We ran scalar-relativistic ωB97M-V on an isolated neutral Na–Hf atom pair (lowest state found, referenced to the free atoms) (remark: not checked against measurements; lacks spin-orbit coupling, which matters here) and found that its interaction energy at a separation of 2.6 Å is 0.239 eV and its interaction energy at a separation of 2.8 Å is -0.060 eV.
When an isolated neutral As–In atom pair (lowest state found, referenced to the free atoms) is calculated with scalar-relativistic LDA (remark: not checked against measurements), the interaction energy at a separation of 0.7 Å is 771.8 eV, the interaction energy at a separation of 0.8 Å is 473.2 eV, the interaction energy at a separation of 0.9 Å is 288.1 eV, the interaction energy at a separation of 1 Å is 175.4 eV, the interaction energy at a separation of 1.1 Å is 108.2 eV and the interaction energy at a separation of 1.2 Å is 67.65 eV.
When an isolated neutral Se–Cs atom pair (lowest state found, referenced to the free atoms) is calculated with scalar-relativistic LDA (remark: not checked against measurements), the interaction energy at a separation of 0.3 Å is 10837.3 eV, the interaction energy at a separation of 0.35 Å is 7377.0 eV, the interaction energy at a separation of 0.4 Å is 5104.1 eV, the interaction energy at a separation of 0.45 Å is 3600.6 eV, the interaction energy at a separation of 0.5 Å is 2632.9 eV and the interaction energy at a separation of 0.6 Å is 1512.0 eV.
When an isolated neutral H–Ge atom pair (lowest state found, referenced to the free atoms) is calculated with scalar-relativistic ωB97M-V (remark: not checked against measurements), the interaction energy at a separation of 0.05 Å is 6268.9 eV, the interaction energy at a separation of 0.07 Å is 3936.6 eV, the interaction energy at a separation of 0.1 Å is 2314.6 eV, the interaction energy at a separation of 0.125 Å is 1621.2 eV, the interaction energy at a separation of 0.15 Å is 1187.2 eV and the interaction energy at a separation of 0.2 Å is 685.5 eV.
We ran scalar-relativistic r²SCAN on an isolated neutral Ni–Hg atom pair (lowest state found, referenced to the free atoms) (remark: not checked against measurements) and found that its interaction energy at a separation of 0.8 Å is 464.4 eV, its interaction energy at a separation of 0.9 Å is 283.7 eV, its interaction energy at a separation of 1 Å is 178.4 eV, its interaction energy at a separation of 1.1 Å is 114.1 eV, its interaction energy at a separation of 1.2 Å is 73.42 eV and its interaction energy at a separation of 1.3 Å is 47.00 eV.
We ran scalar-relativistic r²SCAN on an isolated pair of neutral Cr and Cs atoms (lowest electronic state found, relative to the separate atoms) (remark: not checked against measurements) and found that its interaction energy at a separation of 0.7 Å is 650.0 eV, its interaction energy at a separation of 0.8 Å is 408.3 eV, its interaction energy at a separation of 0.9 Å is 264.6 eV, its interaction energy at a separation of 1 Å is 170.9 eV, its interaction energy at a separation of 1.1 Å is 111.8 eV and its interaction energy at a separation of 1.2 Å is 75.36 eV.
When an isolated neutral F–Re atom pair (lowest state found, referenced to the free atoms) is calculated with scalar-relativistic ωB97M-V (remark: not checked against measurements), the interaction energy at a separation of 0.2 Å is 10505.3 eV, the interaction energy at a separation of 0.25 Å is 6457.1 eV, the interaction energy at a separation of 0.3 Å is 4166.4 eV, the interaction energy at a separation of 0.35 Å is 2767.1 eV, the interaction energy at a separation of 0.4 Å is 1907.1 eV and the interaction energy at a separation of 0.45 Å is 1356.7 eV.
We ran scalar-relativistic LDA on the isolated neutral Te–Te diatomic system (lowest state found, referenced to the free atoms) (remark: not checked against measurements) and found that its interaction energy at a separation of 2.4 Å is -3.940 eV.
When an isolated pair of neutral Zn and Ga atoms (lowest electronic state found, relative to the separate atoms) is calculated with scalar-relativistic r²SCAN (remark: not checked against measurements), the interaction energy at a separation of 0.25 Å is 9562.1 eV, the interaction energy at a separation of 0.3 Å is 6269.9 eV, the interaction energy at a separation of 0.35 Å is 4202.3 eV, the interaction energy at a separation of 0.4 Å is 2838.5 eV, the interaction energy at a separation of 0.45 Å is 1988.0 eV and the interaction energy at a separation of 0.5 Å is 1442.5 eV.
When an isolated pair of neutral Li and Hf atoms (lowest electronic state found, relative to the separate atoms) is calculated with scalar-relativistic MP2 (remark: not checked against measurements; lacks spin-orbit coupling, which matters here), the interaction energy at a separation of 1.3 Å is 9.240 eV, the interaction energy at a separation of 1.4 Å is 6.196 eV, the interaction energy at a separation of 1.5 Å is 4.340 eV, the interaction energy at a separation of 1.6 Å is 3.138 eV, the interaction energy at a separation of 1.8 Å is 1.729 eV and the interaction energy at a separation of 2 Å is 0.976 eV.
When an isolated pair of neutral Mg and Co atoms (lowest electronic state found, relative to the separate atoms) is calculated with scalar-relativistic CCSD(T) (remark: not checked against measurements), the interaction energy at a separation of 0.45 Å is 876.7 eV, the interaction energy at a separation of 0.5 Å is 643.3 eV, the interaction energy at a separation of 0.6 Å is 370.6 eV, the interaction energy at a separation of 0.7 Å is 228.1 eV, the interaction energy at a separation of 0.8 Å is 141.7 eV and the interaction energy at a separation of 0.9 Å is 86.55 eV.
We ran scalar-relativistic r²SCAN on an isolated neutral Be–Ne atom pair (lowest state found, referenced to the free atoms) (remark: not checked against measurements) and found that its interaction energy at a separation of 0.05 Å is 8351.6 eV, its interaction energy at a separation of 0.07 Å is 5364.9 eV, its interaction energy at a separation of 0.1 Å is 3234.6 eV, its interaction energy at a separation of 0.125 Å is 2289.0 eV, its interaction energy at a separation of 0.15 Å is 1687.0 eV and its interaction energy at a separation of 0.2 Å is 995.3 eV.
When an isolated neutral O–Rh atom pair (lowest state found, referenced to the free atoms) is calculated with scalar-relativistic CCSD(T) (remark: not checked against measurements), the interaction energy at a separation of 0.3 Å is 2784.8 eV, the interaction energy at a separation of 0.35 Å is 1893.5 eV, the interaction energy at a separation of 0.4 Å is 1340.5 eV, the interaction energy at a separation of 0.45 Å is 978.3 eV, the interaction energy at a separation of 0.5 Å is 723.3 eV and the interaction energy at a separation of 0.6 Å is 390.1 eV.
We ran scalar-relativistic r²SCAN on an isolated neutral B–Ta atom pair (lowest state found, referenced to the free atoms) (remark: not checked against measurements) and found that its interaction energy at a separation of 0.15 Å is 10709.2 eV, its interaction energy at a separation of 0.2 Å is 5894.2 eV, its interaction energy at a separation of 0.25 Å is 3575.9 eV, its interaction energy at a separation of 0.3 Å is 2328.6 eV, its interaction energy at a separation of 0.35 Å is 1579.3 eV and its interaction energy at a separation of 0.4 Å is 1097.7 eV.
We ran scalar-relativistic CCSD(T) on an isolated neutral Cr–Cu atom pair (lowest state found, referenced to the free atoms) (remark: not checked against measurements) and found that its interaction energy at a separation of 0.25 Å is 7560.4 eV, its interaction energy at a separation of 0.3 Å is 4878.4 eV, its interaction energy at a separation of 0.35 Å is 3325.7 eV, its interaction energy at a separation of 0.4 Å is 2366.6 eV, its interaction energy at a separation of 0.45 Å is 1646.4 eV and its interaction energy at a separation of 0.5 Å is 1150.5 eV.
We ran scalar-relativistic MP2 on an isolated neutral Si–Cu atom pair (lowest state found, referenced to the free atoms) (remark: not checked against measurements) and found that its interaction energy at a separation of 0.2 Å is 7746.6 eV, its interaction energy at a separation of 0.25 Å is 4892.0 eV, its interaction energy at a separation of 0.3 Å is 3193.9 eV, its interaction energy at a separation of 0.35 Å is 2164.8 eV, its interaction energy at a separation of 0.4 Å is 1505.6 eV and its interaction energy at a separation of 0.45 Å is 1076.4 eV.
When an isolated neutral Ga–Xe atom pair (lowest state found, referenced to the free atoms) is calculated with scalar-relativistic ωB97M-V (remark: not checked against measurements), the interaction energy at a separation of 0.3 Å is 9959.7 eV, the interaction energy at a separation of 0.35 Å is 6729.2 eV, the interaction energy at a separation of 0.4 Å is 4734.9 eV, the interaction energy at a separation of 0.45 Å is 3332.3 eV, the interaction energy at a separation of 0.5 Å is 2398.7 eV and the interaction energy at a separation of 0.6 Å is 1344.7 eV.
When an isolated pair of neutral Sn and Cs atoms (lowest electronic state found, relative to the separate atoms) is calculated with scalar-relativistic Hartree-Fock (remark: not checked against measurements), the interaction energy at a separation of 0.35 Å is 9877.9 eV, the interaction energy at a separation of 0.4 Å is 6933.0 eV, the interaction energy at a separation of 0.45 Å is 5000.6 eV, the interaction energy at a separation of 0.5 Å is 3698.5 eV, the interaction energy at a separation of 0.6 Å is 2081.9 eV and the interaction energy at a separation of 0.7 Å is 1243.0 eV.
When an isolated neutral Be–Sb atom pair (lowest state found, referenced to the free atoms) is calculated with scalar-relativistic CCSD(T) (remark: not checked against measurements), the interaction energy at a separation of 0.9 Å is 67.09 eV, the interaction energy at a separation of 1 Å is 44.57 eV, the interaction energy at a separation of 1.1 Å is 30.39 eV, the interaction energy at a separation of 1.2 Å is 21.01 eV, the interaction energy at a separation of 1.3 Å is 14.55 eV and the interaction energy at a separation of 1.4 Å is 10.01 eV.
We ran scalar-relativistic CCSD(T) on an isolated neutral Hg–Pb atom pair (lowest state found, referenced to the free atoms) (remark: not checked against measurements; lacks spin-orbit coupling, which matters here) and found that its interaction energy at a separation of 1.2 Å is 178.3 eV, its interaction energy at a separation of 1.3 Å is 117.5 eV, its interaction energy at a separation of 1.4 Å is 76.78 eV, its interaction energy at a separation of 1.5 Å is 50.10 eV, its interaction energy at a separation of 1.6 Å is 32.67 eV and its interaction energy at a separation of 1.8 Å is 13.70 eV.
When an isolated neutral Ga–I atom pair (lowest state found, referenced to the free atoms) is calculated with scalar-relativistic LDA (remark: not checked against measurements), the interaction energy at a separation of 2.2 Å is -3.665 eV.
We ran scalar-relativistic Hartree-Fock on an isolated neutral Nb–Sb atom pair (lowest state found, referenced to the free atoms) (remark: not checked against measurements) and found that its interaction energy at a separation of 2.4 Å is 0.248 eV.
When an isolated neutral K–Tc atom pair (lowest state found, referenced to the free atoms) is calculated with scalar-relativistic Hartree-Fock (remark: not checked against measurements), the interaction energy at a separation of 1.2 Å is 57.47 eV, the interaction energy at a separation of 1.3 Å is 40.22 eV, the interaction energy at a separation of 1.4 Å is 28.41 eV, the interaction energy at a separation of 1.5 Å is 20.22 eV, the interaction energy at a separation of 1.6 Å is 14.57 eV and the interaction energy at a separation of 1.8 Å is 8.163 eV.
We ran scalar-relativistic CCSD(T) on an isolated neutral Mn–Au atom pair (lowest state found, referenced to the free atoms) (remark: not checked against measurements) and found that its interaction energy at a separation of 1.3 Å is 44.05 eV, its interaction energy at a separation of 1.4 Å is 28.89 eV, its interaction energy at a separation of 1.5 Å is 18.93 eV, its interaction energy at a separation of 1.6 Å is 11.62 eV, its interaction energy at a separation of 1.8 Å is 3.539 eV and its interaction energy at a separation of 2 Å is 0.001 eV.